First-principles data

4H-SiC in P6_3mc, no. 186, nitrogen-phosphorus pair (N_C–P_Si), polytype 4H, defect charge 0, positions: C (4-fold Si coordination, 1.88-1.90 Å) and Si (4-fold C coordination, 1.88-1.89 Å) / DFT-r2SCAN (remark: such values missed their lab check) / initial-state C 1s binding-energy shift from the perfect crystal (mean over 2 atoms 2.2 Å from the defect's centre): 0.66 eV / initial-state C 1s binding-energy shift from the perfect crystal (one atom 2.3 Å from the defect's centre): 0.63 eV / initial-state Si 2p binding-energy shift from the perfect crystal (mean over 3 atoms 2.5 Å from the defect's centre): 0.30 eV / initial-state C 1s binding-energy shift from the perfect crystal (one atom 2.9 Å from the defect's centre): 0.16 eV / initial-state Si 2p binding-energy shift from the perfect crystal (mean over 3 atoms 3.7 Å from the defect's centre): 0.01 eV / initial-state C 1s binding-energy shift from the perfect crystal (mean over 2 atoms 3.9 Å from the defect's centre): 0.01 eV
clean Ir(111), O atom (bonded to H and O) of intact adsorbed H2O2, surface coverage 0.98 nm⁻² / r²SCAN ΔSCF on r²SCAN+rVV10 geometries (remark: at best metastable, as a reacted form is lower) / core-level O 1s binding energy (from the Fermi level, calibrated to one measured line): 531.70 eV
reduced-density amorphous InGaZnO4 (ρ = 5.53 g cm⁻³), O atom (bonded to 3 In and 1 Zn; 3.81 Å from the defect) at interstitial H (charge +1; as a hydroxyl; nearest metals Zn at 2.4 Å, In at 2.6 Å, In at 2.7 Å, Ga at 2.9 Å and In at 3.4 Å) / DFT-r2SCAN (remark: such values missed their lab check; a learned potential made the glass; includes a lasting rearrangement of the glass) / quadrupole coupling C_Q of ¹⁷O: -3.17 MHz / field-gradient asymmetry η: 0.52
gas-phase dissociative electron attachment e⁻ + MoCpMe → MoMe + Cp⁻ / PBE0-D3(BJ)//ωB97X-D3(BJ) (remark: not checked against measurements) / thermochemical threshold energy at 0 K: 1.41 eV
CH2NCH2 adsorbed on the Ni/Si-terminated NiSi(111) surface / rev-vdW-DF2 (remark: this method missed its lab check) / formation energy (against CH4(g), NH3(g) and H2(g)): 1.18 eV
amorphous In-Ga-Zn oxide (In:Ga:Zn = 2:1:2), O atom (neighbours Zn at 1.90 Å (which has 3 O), In at 2.07 Å (5 O), In at 2.07 Å (4 O); 3.07 Å from the defect) at an O vacancy (charge +1; the missing O was bonded to 1 In and 3 Zn; nearest metals Zn at 1.6 Å, Zn at 1.9 Å, In at 2.5 Å, Zn at 3.2 Å and Zn at 3.5 Å) / LAK on r²SCAN geometries (remark: not checked against measurements; a learned potential made the glass; this form is never the stable one in HSE06) / isotropic ¹⁷O hyperfine coupling: -26.3 MHz / principal ¹⁷O hyperfine value (smallest in size): -20.0 MHz / principal ¹⁷O hyperfine value (middle in size): -20.2 MHz / principal ¹⁷O hyperfine value (largest in size): -38.8 MHz
amorphous Si3N4 with 4.3×10¹⁴ cm⁻² NH2 and 4.3×10¹⁴ cm⁻² NH, reaction W(CO)6 → WC6O6* (in which the surface's Si-N bond parts), lateral cell area: 1.16 nm² / optB88-vdW//r²SCAN+rVV10 (remark: r2SCAN+rVV10 missed its lab check on barriers; its edge-sharing tetrahedra may be unusually reactive; one patch of a glass that a learned potential made; the slab has a lower form) / activation barrier (from the adsorbed state): 1.17 eV / transition-state energy (relative to the separated reactants): 0.49 eV
amorphous gallium zinc oxide with an atomic Ga:Zn ratio of 1:1, O atom (bonded to 1 Ga and 3 Zn; 2.60 Å from the defect) at an O vacancy holding one H (charge -1; as H on metal; the missing O was bonded to 3 Ga; nearest metals Ga at 1.8 Å, Ga at 1.9 Å, Ga at 2.3 Å, Zn at 3.1 Å and Zn at 3.2 Å) / HSE06 on r²SCAN geometries (remark: such values missed their lab check; a learned potential made the glass; metals trap two of the electrons, and in HSE06 such forms are almost never as stable as charge +1) / quadrupole coupling C_Q of ¹⁷O: 2.97 MHz
the gas-phase dissociation MoCl5(OMe2)⁺ → MoCl4(OMe2) + Cl⁺ / ωB97M-V//ωB97X-D3(BJ) (remark: not checked against measurements; far from the other functionals) / dissociation energy at 0 K: 5.64 eV
[Al(C4H2O4)(H2O)4]+ in water, octahedral, singlet, ligand bound by 2 carboxyl O; ligand, in any protonation state: maleate / ωB97M-V/SMD//B3LYP-D4 with no outer waters / intrinsic atomic orbital charge on Al: 1.50 e / intrinsic atomic orbital charge on the maleate ligand: -1.36 e / mean intrinsic atomic orbital charge per water ligand: 0.22 e / intrinsic atomic orbital charge on the most positive H: 0.454 e
Ga3≡N• dangling bond near the Si3N4/polar Al0.25Ga0.75N interfaces, 0.9 Å into the Al0.25Ga0.75N from interface 2, the N face, (000-1), of Al0.25Ga0.75N against Si3N4, total charge 0, reaction: N• + H2 → N-H + H / LC-ωPBE (remark: one path at one site in one model; the released atom ends up bonded, not free; the start is hardly a minimum; not checked against measurements) / forward barrier: 0.10 eV / reaction energy (final less initial state): -1.11 eV
clean (100)-oriented TiN surface, reaction Mo(PhEt)2 → C16H19Mo* + H* (by C-H scission, on the surface's metal atoms; Mo(PhEt)2 = bis(ethylbenzene)molybdenum) at a full inhibitor layer of trimethoxy(propyl)silane (bound by Si(nPr)(OMe)3 → SiC5H13O2* + CH3O*; 1.7 per nm²), less one molecule per cell,, lateral cell area: 1.78 nm² / r²SCAN+rVV10 (remark: an unconfirmed saddle; its electronic state is in doubt) / Bader charge of the reacting Ti atom at the transition state: 1.91 e / Bader charge of the reacting C atom at the transition state: -0.27 e / Bader charge of the reacting H atom at the transition state: -0.14 e
interstitial H in the Al2O3/Si(001) interface region, 0.2 Å into the Si from interface 2, the lower (001) face of Si against Al2O3, bonded to 1 O at charge +1, bonded to 1 Si at charge -1 / DFT-HSE06 (remark: one site in one model; this method missed its lab check; includes rebonding) / mass-weighted displacement ΔQ between the charge states (+1/-1): 5.9 amu^½ Å
the reaction HCHO* → CH2* + O* on Ni(111) / r²SCAN+rVV10//rev-vdW-DF2 (remark: the same calculation in rev-vdW-DF2 missed its lab check) / activation barrier from the adsorbed reactant: 0.79 eV / energy of the transition state relative to the gas-phase reactant: -0.52 eV
scandium- and fluorine-doped tetragonal ZrO2 (space group P42/nmc) with Sc on 6.25% of the cation sites and F on 3.12% of the anion sites, σ = 0, single SQS configuration, Zr30Sc2O62F2 / r²SCAN+rVV10 / effective coordination number of F: 2.7 / mean bond length of F: 2.210 Å
F atom loss from the rearranged gas-phase CFBr3⁺ ion to give CBr3⁺ / ωB97M-V//ωB97X-D3(BJ) (remark: not checked against measurements) / dissociation energy at 0 K: 1.98 eV
alpha-quartz SiO2 in P3_221, no. 154, zirconium-hydrogen pair (Zr_Si–H_i), charge +1, atom: O with 1 H at 0.99 Å, 1 Si at 1.70 Å and 1 Zr at 2.13 Å, 1.0 Å from the defect / PBEsol ΔSCF on r²SCAN geometries (remark: such values missed their lab check) / core-level O 1s binding-energy shift (relative to the perfect crystal): 2.73 eV
non-crystalline In–Ga–Zn oxide with [In]:[Ga]:[Zn] = 2:1:3, Zn atom (bonded to 4 O; 3.90 Å from the defect) at an O vacancy holding one H (charge -1; as H on metal; the missing O was bonded to 2 In, 1 Ga and 1 Zn; nearest metals In at 2.1 Å, Zn at 2.1 Å, Ga at 2.1 Å, In at 2.2 Å and Zn at 3.3 Å) / DFT-r2SCAN (remark: not checked against measurements; a learned potential made the glass; metals trap two of the electrons, and in HSE06 such forms are almost never as stable as charge +1; includes a lasting rearrangement of the glass; without the cell's charged background, about 0.2 eV higher per unit of positive charge; with the core hole its sign may differ) / initial-state Zn 1s binding-energy shift (relative to its element's mean in the defect-free film): 0.38 eV / initial-state Zn 1s binding-energy shift (relative to the same atom without the defect): -0.01 eV
layer of adsorbed (CH3)3CN on silicon-terminated Mo5Si3 (110), simulation cell of 1.01 nm² in the surface plane / rev-vdW-DF2 (remark: the surface itself rearranges; a forced packing, past saturation) / work function (5.0 per nm²): 3.52 eV / mean Bader charge per adsorbate (5.0 per nm²): -1.30 e
the gas-phase ion-pair formation e⁻ + W(CO)2(PH3) → W(CO)(PH3)⁻ + CO⁺ + e⁻ / r²SCAN-D4//ωB97X-D3(BJ) (remark: not checked against measurements) / thermochemical threshold energy at 0 K: 15.62 eV
the aqueous conversion of [Ti(C6H7O7)(OH)(H2O)3]²⁺ (distorted octahedral, singlet, ligand bound by 1 alcohol O and 1 carboxyl O, protonated at carboxyl O ×3) to [Ti(C6H7O7)(OH)(H2O)4]²⁺ (octahedral, singlet, ligand bound by 1 alcohol O, protonated at carboxyl O ×3), balanced by liquid water; ligand, in any protonation state: citrate / ωB97M-V/SMD//B3LYP-D4 with no outer waters (remark: not checked against measurements) / standard Gibbs energy change at 25 °C: 33.9 kJ/mol
AlMe2Cl adsorbed on aminated monoclinic HfO2(001), with 3.8 bridging NH2 and 3.8 bridging OH per nm², coverage 0.95 × 10¹⁴ cm⁻², molecular state / rev-vdW-DF2//r²SCAN+rVV10 (remark: not checked against measurements; counts from the monomer, though the vapour can be largely dimers; the surface is metastable, as it has a lower form) / adsorption energy (negative if bound): -1.75 eV
amorphous indium gallium oxide with an atomic In:Ga ratio of 3:1, O atom (bonded to 1 In and 2 Ga; 2.72 Å from the defect) at an O vacancy (charge 0; the missing O was bonded to 2 In and 2 Ga; nearest metals Ga at 1.8 Å, In at 1.9 Å, Ga at 2.2 Å, In at 2.7 Å and Ga at 3.3 Å) / LAK on r²SCAN geometries (remark: such values missed their lab check; a learned potential made the glass; it may ionize in a larger cell) / quadrupole coupling C_Q of ¹⁷O: 4.49 MHz
bare W(110), dicarbonyl(methylcyclopentadienyl)(nitrosyl)molybdenum adsorbed on a full inhibitor layer of aniline (bound by aniline → C6H6N* + ½ H2; 2.0 per nm²), 1.48 nm² cell, gas at 10 Pa / transition-state theory on optB88-vdW//r²SCAN+rVV10 (remark: not checked against measurements; with estimated vibrations) / log10 of the equilibrium fractional coverage by the intact molecule, ignoring reactions (250 °C): 0.0